DFT results

formula, space group, system, functional, remark, result
C54 TiSi2 (011) twin boundary with Co substituting for Si, -, "0.88 solute atoms per nm², with a the shortest axis and c the longest", r2SCAN, -, "d_min(Co-Si) 2.31 Å; d_min(Co-Ti) 2.52 Å; net atomic charge of the Co solute from Bader analysis -0.43 e; GB expansion along the plane normal, referenced to the clean GB 0.00 Å"
"Gd,Si-codoped polar orthorhombic (Pca2_1) Hf0.5Zr0.5O2 with Gd on 6.25% and Si on 3.12% of the cation sites and compensating vacancies on 1.56% of the O sites", -, "stress-free boundary conditions, one quasirandom Zr15Hf14Gd2SiO63 simulation cell, whole-cell polarization switching that swaps polar and spacer layers", PBEsol, not checked against measurements; includes an atom's hop to another site, polarisation switching barrier 30.2 meV per formula unit; total energy change on polarization reversal with the dopant configuration frozen 19.4 meV per formula unit; Ps = ΔP/2 along the c axis 43.7 μC cm⁻²
a single Mo adatom on one layer of pseudomorphic Ta on Mo(110), -, -, RPBE, not checked against measurements; the added element's arrangement is assumed, minimum activation energy for surface diffusion by hopping 0.479 eV
"F-substituted a-InGaZnO4 (initially bare, 6.0 O nm⁻² replaced, 2 F for each)", -, "reaction O(surface) + 2 HF(g) → 2 F(surface) + H2O(g), 1.16 nm² slab cell", HSE06//r²SCAN+rVV10, not checked against measurements; one patch of a glass that a learned potential made, "coverage-averaged reaction energy, 0 → this coverage -1.58 eV; coverage-averaged reaction energy, 3.4 nm⁻² → this coverage -1.34 eV"
gaseous C4H16B2N2 (SMILES C[N+]1(C)[BH2-][N+](C)(C)[BH2-]1), -, "from the crystal with space group P-1, 1 formula unit per primitive cell", rev-vdW-DF2, -, electric dipole moment 0.52 D; lowest harmonic frequency 58 cm⁻¹; mean B–N bond distance 1.609 Å
Cu, Fm-3m, "free-standing 1.24 nm thick (111) film, 6 atomic layers, with 9 N atoms/nm² adsorbed in an ordered layer on the top face, 300 K, current along [10-1]", PBEsol on rescaled r²SCAN geometries, not checked against measurements, ballistic conductance normalised to width 11.7 G₀/nm; ballistic conductance normalised to cross-sectional area 0.734 ×10¹⁵ S/m²; ratio of ballistic conductance per cross-sectional area to that of the bulk 0.621; σ/σ_bulk in the constant relaxation time approximation with τ = τ_bulk 0.388; ballistic conductance relative to the clean film along the same crystal direction 0.603
reaction dmap* → CH3N(CH3)CH2CH(CH2)O* + H* on Al-terminated θ-CuAl2(001), -, dmap: 1-dimethylamino-2-propoxide, r²SCAN+rVV10//rev-vdW-DF2, not checked against measurements; the surface itself rearranges, ΔEr (each adsorbed species calculated separately) 0.37 eV
cubic Si, Fd-3m, "primary Si recoil, bonded to 4 Si, 144-atom cell at 0 K", r²SCAN molecular dynamics, "not checked against measurements; may be too low, as the damage wasn't relaxed; well under a published calculation's", "mean threshold displacement energy (for any lasting damage, over 24 random directions) 17.9 eV; mean threshold displacement energy (for a Frenkel pair, not necessarily of the struck atom, over 24 random directions) 18.4 eV"
monoclinic HfO2, P2_1/c, "baddeleyite form, lattice parameters a < b < c, monoclinic angle β = 100°, under (110)[001] shear stress only", r2SCAN, -, shear force per unit deformed area at 1.4% shear strain 1.31 GPa; shear force per unit deformed area at 3.5% shear strain 3.26 GPa; shear force per unit deformed area at 7% shear strain 6.46 GPa; shear force per unit deformed area at 10.5% shear strain 9.44 GPa; shear force per unit deformed area at 12.2% shear strain 10.6 GPa; shear force per unit deformed area at 13.1% shear strain 11.0 GPa
gas-phase DI process e⁻ + Ru(C6H6)2 → 2e⁻ + Ru(C6H6)⁺ + C6H6, -, -, ωB97M-V//ωB97X-D3(BJ), not checked against measurements, 0 K thermochemical threshold energy 8.01 eV
clean Rh(111) surface, -, "Cl atom (bonded to 3 Rh of the surface) of reacted SiMe3Cl (split into C2H6Si (on Rh), CH3 (on Rh) and Cl (on Rh)), surface coverage 1.01 nm⁻²", RPBE ΔSCF on r²SCAN+rVV10 geometries, "its lab check passed, but had no case like this; other products may be lower", chlorine 2p3/2 electron binding energy below the Fermi level after calibration against a single experimental peak 198.63 eV
amorphous InGaO_x (In/Ga = 1/2), -, "Ga atom (bonded to 5 O at 1.91 to 1.96 Å), sample 2, generated by quenching, no defect introduced", r²SCAN with semicore states, such values missed their lab check; a learned potential made the glass, gallium-71 quadrupolar coupling C_Q 17.1 MHz
Si3N4, -, "primary N recoil, β-Si3N4 structure, on a threefold axis, bonded to 3 Si, 182-atom cell at 0 K, kicked along [-0.73 0.22 0.51 1], 40° from pointing at a bonded neighbour, on a line that passes 0.4 Å from the Si atom 4.3 Å ahead", r²SCAN molecular dynamics, -, maximum displacement of the primary knock-on atom after a recoil of 11.9 eV 1.31 Å; maximum displacement of the primary knock-on atom after a recoil of 14.3 eV 1.63 Å; maximum displacement of the primary knock-on atom after a recoil of 15.7 eV 2.18 Å; maximum displacement of the primary knock-on atom after a recoil of 17.2 eV 2.38 Å; maximum displacement of the primary knock-on atom after a recoil of 20.6 eV 2.55 Å; maximum displacement of the primary knock-on atom after a recoil of 24.8 eV 2.66 Å
alpha-Ta2C, P-3m1, r2SCAN structure, r²SCAN + Boltzmann transport with a constant mean free path, this method missed its lab check, "normal Hall coefficient at 295 K (low field along a, negative for n-type conduction) -14.4 ×10⁻¹⁰ m³/C; ordinary Hall resistivity per unit field ρH/B at 295 K for weak B along c (negative for electron-like conduction) -11.8 ×10⁻¹⁰ m³/C; ordinary Hall coefficient R0 in the weak-field limit at 295 K, averaged over directions (negative for electron-like carriers) -13.5 ×10⁻¹⁰ m³/C"
Si2H6 adsorbed on Ru(0001) precovered with 11.8 O per nm², -, 1.02 nm² cell, r²SCAN+rVV10//rev-vdW-DF2, the same calculation in rev-vdW-DF2 missed its lab check on clean surfaces; it may split as it lands, chemisorption or physisorption energy (negative if bound) -0.74 eV
"wet-etch step in which aqueous NH2OH, reacting through its O, breaks the Si-O bond of Si(OH)3-OSiH3 (cluster model for SiO2)", -, "with 3 extra explicit water molecules and 1 M etchant, via an associative route", ωB97M-V/SMD//B3LYP-D4, "this method missed its lab check; in ωB97M-V/SMD it lies below a neighboring minimum, so is no barrier from that side", G(TS2) − G(separated reactants) for H transfer at 25 °C 86.1 kJ mol⁻¹; Gibbs free energy change from the isolated reactants to transition state 3 (silicon–oxygen bond scission) at 25 °C 80.2 kJ mol⁻¹
orthorhombic Nb5B6, Cmmm, "r2SCAN-relaxed structure, a < c < b", r²SCAN with spin–orbit coupling + Boltzmann transport with a constant mean free path, the same calculation in r2SCAN missed its lab check, apparent charge-carrier density from the modulus of the mean Hall constant at 295 K 2.14 ×10²² cm⁻³; Hall mobility μH at 295 K per nanometer of mean free path 2.29 cm²/(V s)
anatase (TiO2), -, "Fe substituting for Ti (Fe_Ti), charge 0, spin 2, about D2d symmetry, nucleus: O with 3 Ti at 1.93 to 1.98 Å, 3.85 Å from the atom with the most spin, mean of 8 alike", r²SCAN on HSE06 geometries, -, CQ(¹⁷O) -1.05 MHz; Voronoi atomic spin population ρ 0.003 electrons
"aqueous conversion of [In(N2H5)(OH)(H2O)4]³⁺ (octahedral, singlet, ligand bound by 1 amine N, protonated at amine N) to [In(N2H4)(H2O)5]³⁺ (octahedral, singlet, ligand bound by 1 amine N)", -, "balanced by liquid water; ligand, in any protonation state: hydrazine", LC-ωPBE-D3(BJ)/SMD//B3LYP-D4 with no outer waters, not checked against measurements, standard Gibbs free energy change at 25 °C -8.5 kJ mol⁻¹
clean (100)-oriented TiN surface, -, "O atom (bonded to C, and to Ti of the surface) of intact adsorbed EtCOOH, surface coverage 0.86 nm⁻²", r²SCAN+rVV10, "at best metastable, as a reacted form is lower", d(O–C) 1.23 Å; adsorbate–substrate bond distance d(O–Ti) 2.17 Å; Δz above the uppermost heavy atom of the adsorbate-free surface 2.1 Å
gas-phase reaction CH3CH(CH3)NCHCH3 → CH3CHCH3 + CH3CHN, -, -, PBE0-D3(BJ), not checked against measurements, "reaction enthalpy at 298 K 299.4 kJ mol⁻¹; ΔS_rxn (298 K, 1 bar) 201 J/(mol K)"
a-SiO2 with an OH site density of 4.1 sites/nm², -, "pyridine adsorbed, in-plane cell area 1.45 nm²", transition-state theory on r²SCAN+rVV10, not checked against measurements; one patch of a glass that a learned potential made; the slab has a lower form, Arrhenius activation energy of molecular desorption at 250 °C 1.09 eV; log10 of the prefactor of molecular desorption in s⁻¹ at 250 °C 16.7; decadic logarithm of the molecular desorption rate constant in s⁻¹ at 150 °C 3.8; decadic logarithm of the molecular desorption rate constant in s⁻¹ at 250 °C 6.3; decadic logarithm of the molecular desorption rate constant in s⁻¹ at 350 °C 7.9; decadic logarithm of the molecular desorption rate constant in s⁻¹ at 450 °C 9.1
"monoclinic Hf0.5Zr0.5O2 (P21/c) containing P substituents at 12.5% of cation sites, with charge neutrality kept by cation vacancies at 3.12% of cation sites", -, "zero pressure, one Zr14Hf13P4O64 SQS", HSE06, not checked against measurements, pseudocubic short-axis length 5.099 Å; middle pseudocubic lattice parameter 5.119 Å; largest of the three pseudocubic cell lengths 5.330 Å
electron-induced loss of a singly charged fluorine cation from gas-phase InF(NH2) leaving neutral In(NH2) and 2 free electrons, -, -, ωB97M-V//ωB97X-D3(BJ), not checked against measurements, 0 K thermochemical threshold energy 20.55 eV